| formula | case | method | remark | b(⁹¹Zr) (axial hf coupling, A∥ = a + 2b) [MHz] |
|---|---|---|---|---|
| baddeleyite (zirconium(IV) oxide) | C_{O}-Cl_{O} pair, charge -2, spin 1/2, on the O site with 4 Zr at a mean 2.21 Å and the O site with 3 Zr at a mean 2.09 Å, about C1 symmetry, nucleus: Zr with 6 O at 2.11 to 2.28 Å and 1 Cl at 2.41 Å, with the most spin | PBEsol on HSE06 geometries | hardly checked against measurements for such a metal; the orbital term is left out, and may be large; the isotropic part lacks core polarization | -8.81 |